DFT results

CHC(O)CHCC(C)CC(ads) → CCC(C)CCHC(C)O(ads) + H(ads) on the Ru(10-11) surface
functional: optB88-vdW//rev-vdW-DF2
remark: not checked against measurements
reaction energy relative to isolated adsorbed species, without coadsorbate interactions: -0.12 eV

the reaction CCCHO* → HCO* + C2* on Mo(111)
functional: r²SCAN+rVV10//rev-vdW-DF2
remark: not checked against measurements
reaction energy relative to isolated adsorbed species, without coadsorbate interactions: 0.09 eV

amorphous Si3N4 with 4.3 NH2 and 4.3 NH per nm², reaction N-H* + HfCp(NMe2)3 → N-Hf(C5H5)(NMe2)2* + HNMe2 (HfCp(NMe2)3 = (cyclopentadienyl)tris(dimethylamido)hafnium) at a full inhibitor layer of butyltrihydroxysilane (bound by Si(nBu)(OH)3 + NH2* → SiC4H11O3* + NH3; 3.4 per nm²), less one molecule per cell,, 1.16 nm² cell
functional: ωB97M-V//r²SCAN+rVV10
remark: not checked against measurements; its edge-sharing tetrahedra may be unusually reactive; one patch of a glass that a learned potential made; the reference layer relaxed to a lower form; the slab has a lower form
energy change of reaction from isolated reactants to adsorbed products: 0.74 eV
reaction energy between isolated reactants and isolated products: 0.54 eV

CCH2CHC + O → CCHCHC + OH reaction with all species adsorbed on Rh(211)
functional: rev-vdW-DF2
remark: not checked against measurements
reaction energy relative to isolated adsorbed species, without coadsorbate interactions: -0.45 eV

pristine Cu(100), reaction BuSH → SBu* + H* (by S-H scission; BuSH = butanethiol), 1.01 nm² cell
functional: optB88-vdW//r²SCAN+rVV10
remark: not checked against measurements
reaction energy with the products still adsorbed and the surface annealed, referenced to the separated reactants: -1.86 eV

Al(C2H5)(CH3O)* dissociation to Al(CH3O)* + C2H5* on Al3Ta(110)-Al
functional: RPBE//rev-vdW-DF2
remark: this method puts whole depositions too far uphill
reaction energy relative to isolated adsorbed species, without coadsorbate interactions: 0.86 eV

reaction Al(C2H5)(acac)* → Al(acac)* + C2H5* on Al/Co-terminated CoAl(110), acac: acetylacetonate
functional: r²SCAN+rVV10//rev-vdW-DF2
remark: this method puts whole depositions too far uphill; the program warned about an electronic state; the slab's lower magnetic state isn't used
reaction energy relative to isolated adsorbed species, without coadsorbate interactions: 0.14 eV

CH3O* dissociation to HCHO* + H* on Si-terminated IrSi(011) (cell axes ordered b < a < c)
functional: optB88-vdW//rev-vdW-DF2
remark: not checked against measurements
reaction energy relative to isolated adsorbed species, without coadsorbate interactions: 0.50 eV